Computed values

Within r2SCAN, In2SSn [Cm, No. 8] is found to have a density of states within about 0.4 eV of the Fermi level of 0.307 states/eV per atom and an energy relative to the I-42d order of 101.4 meV/atom.
Within HSE06, Al3AsN2 [R32, No. 155] is found to have a computed smallest direct gap of 2.849 eV.
Ge5SSe4SnTe [Cm, No. 8] was studied in MACE-MPA-0 (machine-learned potential), where its formation energy equals -0.22 eV/atom.
Within PBEsol, Hf2N5NbZr2 [R-3m, No. 166] is found to have a lowest optical phonon at the zone centre (negative if imaginary) of 86.82 cm⁻¹.
Within MS-B86bl, C2N2Nb3Ti [P3m1, No. 156] (remark: doubtful: it includes the strain energy of another functional's geometry) is found to have a formation energy of -0.86 eV/atom.
Within HSE06, Ba4CdO5 [I4/m] (on the lattice of Ba4SrO5) is found to have a computed smallest direct gap of 3.268 eV.
Within HSE06, GeLa4PTe2 [P2/m, No. 10] is found to have a density of states within about 0.4 eV of the Fermi level of 0.283 states/eV per atom.
Co2CrGe [Fm-3m, No. 225] (-1.5% biaxial strain in the (110) plane) was studied in PBEsol, where its orbital moment of the most magnetic element equals -0.009 μB and its mean in-plane stress, positive in tension equals -6.993 GPa.
Within PBEsol, ordered Ag2HgSnSe0.5S1.5Te2 [Cm, No. 8] (at 2 GPa) (remark: doubtful: the gap is so narrow that the bands may be crossed or inverted) is found to have a computed band gap of 0.04 eV.
Within vdW-DF2, AsCu3S3Se [Aem2, No. 39] is found to have a density of states within about 0.4 eV of the Fermi level of 0.255 states/eV per atom.
ordered Mg0.25Cd0.75Te [I-42m, No. 121] (+1.5% biaxial strain in the (110) plane) was studied in HSE06, where its lattice constant a equals 6.542 Å, its lattice constant c equals 13.27 Å, its density equals 5.099 g/cm³, its mean distance to the nearest neighbour equals 2.827 Å, its shortest distance from Cd to its first shell of neighbours equals 2.851 Å and its longest distance from Cd to its first shell of neighbours equals 2.866 Å.
ordered Rb2K0.5Na0.5As [P-6m2, No. 187] was studied in LDA, where its density of states within about 0.2 eV of the Fermi level equals 0.568 states/eV per atom.
F5MnTl2 [P4/mmm, No. 123] was studied in SOGGA11 (remark: doubtful: it includes the strain energy of another functional's geometry), where its formation energy equals -1.92 eV/atom.
Ga6PSb5 [Pmmm] was studied in PBEsol, where its volume equals 21.4 Å³/atom.
NbPt3 [Pm-3m] was studied in HSE06, where its elastic constant C44 equals 63.11 GPa, its Poisson's ratio (Hill average) equals 0.390, its longitudinal speed of sound in a polycrystal equals 4.477 km/s, its transverse speed of sound in a polycrystal equals 1.900 km/s and its elastic Debye temperature equals 256.4 K.
Within EAM (force field), Cu2Ni5Ti [I4/mmm, No. 139] (+1.6% biaxial strain in the (001) plane) is found to have a volume of 11.9 Å³/atom.
AuO2Sb [P6_3/mmc, No. 194] was studied in PBEsol, where its lowest optical phonon at the zone centre (negative if imaginary) equals -106.2 cm⁻¹.
Within LAK, rhombohedral boron subnitride B13N2 (remark: doubtful: it includes the strain energy of another functional's geometry) is found to have a formation energy of -0.20 eV/atom.
Within PBEsol, X2-O5SiY2 [C2/c, No. 15] (+1% biaxial strain in the (010) plane) is found to have an energy relative to the unstrained cell of 1.833 meV/atom and a mean in-plane stress, positive in tension of 2.458 GPa.
Cl4CrOTl [C2, No. 5] (on the lattice of MoTlOCl4) was studied in r2SCAN+rVV10, where its largest spin moment on one atom equals 1.245 μB.
WAu5 [P-62m] was studied in vdW-DF, where its density of states within about 0.2 eV of the Fermi level equals 0.677 states/eV per atom.
Within r2SCAN, Fe4Si3Ge3 [C222] is found to have a computed band gap of 0.28 eV.
STe2Zn3 [C222, No. 21] was studied in MACE-MPA-0 (machine-learned potential), where its formation energy equals -0.39 eV/atom.
LaTiCu2Ni2 [P-3m1] was studied in OFR2 (remark: doubtful: it includes the strain energy of another functional's geometry), where its formation energy equals -0.21 eV/atom.
Within LDA, Mg5S4SnTe2 [P3m1, No. 156] is found to have a hole mass (harmonic mean over directions) of 0.456 m_e.
Within BEEF-vdW, PtSn2Te6 [P-3m1, No. 164] is found to have a density of states within about 0.2 eV of the Fermi level of 0.417 states/eV per atom, a shear modulus (Hill average) of 10.43 GPa, a Young's modulus (Hill average) of 27.76 GPa, an elastic constant C11 of 72.98 GPa, an elastic constant C12 of 30.17 GPa and an elastic constant C13 of 16.03 GPa.
Within HSE06, Al4CuGe2Sc [R-3m, No. 166] (+2.4% shear strain between [0001] and [11-20]) is found to have a computed band gap of 0.00 eV.
Within r2SCAN+D3(BJ), Kr [Fm-3m, No. 225] is found to have a volume of 46.3 Å³/atom.
GeS2Y3 [C2/c, No. 15] was studied in r2SCAN, where its mean distance from the Y site to its 6 nearest neighbours equals 2.832 Å.
Within r2SCAN, Bi2Se3Sn3Te3 [C2/m, No. 12] (+1% biaxial strain in the (010) plane) is found to have a longest distance from Sn to its first shell of neighbours of 3.205 Å and a strain normal to the (010) plane of -0.258 %.
AgFe8 [I4/mmm, No. 139] (-3.6% biaxial strain in the (001) plane, other dimensions held) was studied in PBEsol, where its mean distance to the nearest neighbour equals 2.352 Å, its shortest distance from Fe to its first shell of neighbours equals 2.264 Å and its longest distance from Fe to its first shell of neighbours equals 2.898 Å.
Within PBEsol, Al2Ga3N4Sb [Cm, No. 8] is found to have a shortest distance from N to its first shell of neighbours of 1.927 Å and a longest distance from N to its first shell of neighbours of 2.078 Å.